Computed values

three-coordinated O vacancy next to Sn and Sc dopants in the polar phase of HfO2 (Δμ(O) = −2 eV) by VASP (HSE06 single points, Freysoldt) => first-electron trap depth 3.11 eV, vertical trap depth of the first electron 4.71 eV, effective Hubbard U of the defect -0.277 eV